First-principles data

Formula, Theory, Remark, Result
CaAl2 on AlGaN2(10-10), r2SCAN with HSE06 band edges, this method failed its lab check, electron barrier 1.54 eV; hole barrier 2.64 eV
hexagonal Al5C3N(0001) with a cubic HfRu(111) overlayer, r2SCAN+rVV10, this method failed a lab check: work of separation, work of separation 2.39 J/m²
"HfSiO4 covered by crystalline Zr3WN4, with 2 interfacial O atoms per nm²", DFT (r2SCAN), a learned potential made the glass; this method failed its lab check, effective work function 4.271 eV
TiAl on a c-BN(001) substrate, DFT (r2SCAN), -, interface energy 2.06 J/m²
cubic LiZnP(110) with a trigonal ZrTe2(0001) overlayer, r2SCAN+rVV10, -, shortest distance across 2.91 Å; interface dipole 0.71 eV
rhombohedral Ga2O3(10-11) with a hexagonal SrPd5(10-10) overlayer, r2SCAN+rVV10, this method failed a lab check: work of separation, work of separation 1.89 J/m²
"Y3Si5 on a Si(110) substrate, with Te segregated at the interface", DFT (r2SCAN), -, interface energy 0.98 J/m²
"Al2O3 covered by largely disordered LuMo, with 2 interfacial O atoms per nm²", r2SCAN with HSE06 band edges, a learned potential made the glass; doubtful, hole barrier 5.228 eV
monolayer WSe2 on Ru(0001), r2SCAN+rVV10 with HSE06 band edges, "this method failed a lab check: a barrier's change between two contacts, against spectra", electron barrier 0.83 eV; hole barrier 0.92 eV
KTaxNb1−xO3 (x = 0.25)/Ca0.5Pb0.5Zr0.5Sn0.5O3 on Ca0.5Pb0.5Zr0.5Sn0.5O3(001), a dielectric-dependent hybrid+SOC, -, hole barrier from the first layer into the second -0.638 eV; calculated first layer's gap 2.927 eV; calculated second layer's gap 4.423 eV
MoSi2N4 on Mo0.25W0.75Te2, r2SCAN+rVV10 with HSE06 band edges, this method failed a lab check: barrier for holes, hole barrier from the lower sheet into the upper 1.216 eV
vertical MgPSe3/WSi2N4 heterostructure of monolayers, HSE06 with r2SCAN's spin-orbit shift, -, calculated lower sheet's gap 2.730 eV; calculated upper sheet's gap 3.039 eV
tetragonal SrHBr(001)/orthorhombic CaNb2O4(100) junction, r2SCAN+rVV10 with HSE06 band edges, -, valence offset (film less substrate) -3.00 eV; conduction offset (film less substrate) -0.31 eV
TiRh3 on a Ge(110) substrate, r2SCAN with HSE06 band edges, this method failed its lab check, electron barrier 0.58 eV; hole barrier 0.07 eV
MgF2(110) with a Cu(001) overlayer, r2SCAN+rVV10, -, spacing 2.03 Å
HfSiO4 covered by Mo3Sr, DFT (r2SCAN), a learned potential made the glass; this method failed a lab check: effective work function on HfO₂, effective work function 3.604 eV
Zr0.6Nb0.4O2.2 on top of GaN, r2SCAN with hybrid band edges, a learned potential made the glass, hole barrier 1.088 eV
orthorhombic NiSi(011) with an orthorhombic AlGaN2(010) overlayer, r2SCAN+rVV10, an idealized interface; this method failed its lab check, inverse interface capacitance with frozen ions 0.0 m²/F; added equivalent oxide thickness with frozen ions 0.0 Å
"tetragonal CuInSe2(110)/tetragonal CuAlTe2(110) junction, coincidence cell 3", r2SCAN+rVV10 with dielectric-dependent hybrid r2SCAN band edges, this method missed its lab check, valence offset (film less substrate) -0.11 eV; conduction offset (film less substrate) -1.57 eV
cubic C(111) with an orthorhombic Ag2GeS3(010) overlayer, r2SCAN+rVV10, -, shortest distance across 1.86 Å
MgF2(100) with a V(110) overlayer, r2SCAN+rVV10, this method failed a lab check: a work of adhesion's change between two substrates, work of separation 0.84 J/m²; work of adhesion (at most twice the metal's surface energy) 0.84 J/m²; contact angle 135 degrees
cubic V(110)/cubic LiAlGe(110) Schottky contact, r2SCAN+rVV10 with HSE06 band edges, this method failed a lab check: a barrier's change between two metals on one substrate, electron barrier 0.06 eV; hole barrier 0.27 eV
Yb3Si5 on an InAs(110) substrate, r2SCAN with HSE06 band edges, this method failed a lab check: a barrier's change between two contacts on one III–V crystal; this method failed a lab check: a barrier's change between two nitrides or other such compounds on Si or Ge, electron barrier -0.47 eV; hole barrier 0.72 eV
orthorhombic YGe3(010)/cubic LiH(100) Schottky contact, r2SCAN+rVV10 with HSE06 band edges, this method failed a lab check: a barrier's change between two metals on one substrate, electron barrier 0.50 eV; hole barrier 3.46 eV
cubic SiC2N4(111)/orthorhombic SrCaSi(001) junction, r2SCAN+rVV10 with HSE06 band edges, -, valence offset (film less substrate) -3.80 eV; conduction offset (film less substrate) 0.92 eV
cubic NdPt2(111) with an orthorhombic IrSi(010) overlayer, r2SCAN+rVV10, -, work of separation 3.46 J/m²; shortest distance across 2.30 Å; contact potential 0.97 eV
Mg2Cu on a GaN(000-1) substrate, r2SCAN with HSE06 band edges, this method failed its lab check, electron barrier 0.44 eV; hole barrier 2.71 eV
MgGa2 on a GaN(000-1) substrate, DFT (r2SCAN), -, interface energy 0.89 J/m²
monoclinic TiS3(10-1)/cubic ZnS(110) junction, r2SCAN+rVV10 with HSE06 band edges, -, valence offset (film less substrate) 1.18 eV; conduction offset (film less substrate) -1.14 eV
RhSb on an InGaP2(001) substrate, DFT (r2SCAN), -, interface energy 0.74 J/m²
tetragonal HgCdTe2(100) [zincblende (110)] with a hexagonal MnTe(11-20) overlayer, r2SCAN+rVV10, -, work of separation 0.26 J/m²; shortest distance across 2.90 Å; interface dipole 0.27 eV
α-FeSi2 on AlN(000-1), r2SCAN with HSE06 band edges, this method failed its lab check, electron barrier 0.51 eV; hole barrier 5.10 eV